DFT (PBEsol) gives ScCoC2 [P4/nmm] a density of states within about 0.2 eV of the Fermi level of 0.173 states/eV per atom.